- reduced-density amorphous InGaZnO4 (ρ = 4.75 g cm⁻³), Ga atom (neighbours O at 1.86, 1.86 and 1.86 Å; H at 1.54 Å; nearest metal Zn at 3.16 Å; 1.54 Å from the defect) at an O vacancy holding two H (charge 0; as two H on metals; the missing O was bonded to 2 In, 1 Ga and 1 Zn; nearest metals Zn at 2.0 Å, Ga at 2.4 Å, In at 2.5 Å, In at 2.5 Å and Ga at 3.3 Å): r²SCAN (remark: such values missed their lab check; a learned potential made the glass) quadrupole coupling C_Q of ⁷¹Ga -19.8 MHz, field-gradient asymmetry η 0.61